According to r²SCAN, ZrTiBi (I4/mmm) has an average Bader charge of Zr of 1.11 e, an average Bader charge of Ti of 0.69 e and an average Bader charge of Bi of -1.79 e.
According to HSE06, TiNa2CsCl6 (P1, #1) has a computed band-gap energy of 2.8 eV.
According to r²SCAN, Rh8Pd (I4/mmm) has an enthalpy of formation of 0.0 eV/atom.
According to r²SCAN, RhMn3Hf4 (P2/m, #10) has a magnitude of m_s(Rh) with SOC of 0.19 Bohr magnetons.
At the r²SCAN level, Ga7Ag2La3 (R-3m, #166) shows an enthalpy of formation of -0.5 eV/atom.
According to r2SCAN+rVV10, USr2Li3Se6 (C2/m, #12) has a cell volume per atom of 25 Å3/atom.
At the r²SCAN level, MgB (R-3m) shows a ρλ product along the least favorable axis of 17.6 ×10⁻¹⁶ Ω m².
According to r²SCAN, Y2Co2Zn (Immm) has a volume-normalized absorption cross section of a small nanosphere in water (400–700 nm) of 16 μm²/μm³ and a volume-normalized absorption cross section of a small nanosphere in water (700–1350 nm) of 5.5 μm²/μm³.
At the r2SCAN+rVV10 level, NbTl2Br2Cl4 (C2/m, #12) shows a m_e* at 8° from a of 1.8 m0, an electron effective mass along b of 2.3 m0 and an electron effective mass in a direction tilted 8 degrees from the perpendicular to the ab plane of 2.9 m0.
At the r²SCAN level, Sc2Mg2Zn15 (R-3m) shows a number of electrons per f.u. not assigned to any atom of 0.05.
According to r2SCAN+rVV10, BaSrTe4 (P4/nbm) has a cell volume per atom of 36 Å3/atom.
According to r2SCAN+rVV10, C12H12HgN6O8 (P-1) has a number of electrons in occupied 2p states per N atom of 3.2, a nitrogen 2p band centre (filled states only, valence band top at zero) of -5.71 eV, a number of electrons in occupied 1s states per H atom of 0.6 and a hydrogen 1s band centre (filled states only, valence band top at zero) of -6.43 eV.